First-principles data

Within DFT-r2SCAN, a (110)-oriented surface of SnNbO3F (Pna2_1) is found to have a specific surface energy of 0.6 J/m².